Computed values

Calculations on TmNi10Si2 in P4/nmm with r2SCAN yield an interband ε2 (3 eV) of 12 and an interband ε2 (5 eV) of 5.9. Calculations on La4PtPSe2 in P2/m with r2SCAN+rVV10 yield an absorption of a small sphere in water (400 to 700 nm) of 10 μm²/μm³ and an absorption of a small sphere in water (700 to 1350 nm) of 14 μm²/μm³.